- Na2HgSiS4 (I-4): r2SCAN+rVV10 volume per atom 24 Å³ per atom
- SrPd2Ge (P63/mmc): DFT (r2SCAN) volume per atom 22 Å³ per atom
- Li3OsO4 (P2/c): DFT (r2SCAN) volume per atom 9 Å³ per atom
- LiGaCr4O8 (F-43m): r2SCAN+U volume per atom 10 Å³ per atom